Within r²SCAN, Ba3Ga3In8 (C2/m) is found to have a (ρλ)_max (worst transport axis) of 23.7 ×10⁻¹⁶ Ω m².